First-principles data

When a (001)-cut slab of GeNi3Si2 (t_film ≈ 8 Å, surface ∥ parent {101}_tet, Pt replacing the outermost Ni) is calculated with r2SCAN, the work function is 4.98 eV.

When the (100) surface of BCaCo2P (I4mm) (t_film = 7.2 Å) is calculated with rVV10, the work function is 4.28 eV.

We ran HISS on the (110) surface of Ir5V4W (P4/mmm) (t_film = 7.7 Å) and found that its work function is 4.95 eV.

We ran r²SCAN+rVV10 on the (10-10) surface of AuCuNi2Sn4 (P-3m1) (t_film = 7.0 Å) and found that its work function is 4.32 eV.

We ran mTASK on the (100) surface of SbSeTe (C2/m) (t_film = 6.3 Å) and found that its work function is 5.18 eV.

We ran HISS+SOC on the (11-20) surface of C2MoTaV (R3m) (t_film = 6.0 Å) and found that its work function is 3.87 eV.

When the (010) surface of Pd2Sr2Zn3 (C2/m) (t_film = 10.3 Å) is calculated with r²SCAN+D3(BJ)-ATM, the work function is 3.09 eV.

When the (110) surface of Ti2CoGa (P4/mmm) (5.9 Å film) is calculated with LDA, the work function is 4.27 eV.

We ran PBEsol on the (10-10) surface of Ni5Si (P-62m) (t_film = 3.7 Å) and found that its work function is 4.58 eV.

When the (110) surface of InIr4Y5 (P4/mmm) (t_film = 9.4 Å) is calculated with PBEsol, the work function is 3.62 eV.

We ran WC on the (0001) surface of CrRu3 (P63/mmc) (t_film = 8.4 Å) and found that its work function is 4.68 eV.

We ran GAM on the (101) surface of BaNiAuP (P4/nmm) (7.3 Å film) and found that its work function is 3.57 eV.